crystal; symmetry; functional; density of states within about 0.2 eV of the Fermi level [states/eV per atom]
tetragonal ZrPtNiSi2; #119; DFT-r2SCAN; 0.647